Simulation summary

DFT-r2SCAN predicts that BaNiSn3 [I4mm, no. 107] (+1% (001) biaxial strain) has a strain normal to the (001) plane of -0.717 %.
DFT-HSE06 gives HfZr2TiO8 [I-42m, no. 121] (-1% (001) biaxial strain) a strain normal to the (001) plane of 0.618 %.
DFT-r2SCAN gives Ba2HfS4 [I4/mmm, no. 139] (-1.5% (001) biaxial strain) a strain normal to the (001) plane of 0.820 %.
DFT-HSE06 gives Rb2AuH5 [I4mm] (+1.2% biaxial strain in the (001) plane) a strain normal to the (001) plane of -0.981 %.
r2SCAN+D3(BJ) predicts that Cu2VS4 [P-42m, no. 111] (+1.6% (001) biaxial strain) has a strain normal to the (001) plane of -1.592 %.
DFT-r2SCAN gives monoclinic H2CdO2 (+3% (001) biaxial strain) a strain normal to the (001) plane of -3.881 %.
DFT-HSE06 predicts that MnGa2S4 [I-4] (+1.5% biaxial strain in the (001) plane) has a strain normal to the (001) plane of -1.709 %.
DFT-r2SCAN gives NaLiCuPS4 [I-4, no. 82] (-0.8% (001) biaxial strain) a strain normal to the (001) plane of 1.441 %.
DFT-r2SCAN predicts that PbTi2SnO6 [Amm2] (+2.4% biaxial strain in the (001) plane) has a strain normal to the (001) plane of -5.809 %.
DFT-r2SCAN gives Ni2CuSn [I4/mmm, no. 139] (-1% (001) biaxial strain) a strain normal to the (001) plane of 1.650 %.
DFT-r2SCAN predicts that BaYF5 [P4/mmm, no. 123] (-0.75% (001) biaxial strain) has a strain normal to the (001) plane of 0.678 %.
DFT-HSE06 gives Mg3BN3 [P4/mmm, no. 123] (-1.5% (001) biaxial strain) a strain normal to the (001) plane of 0.556 %.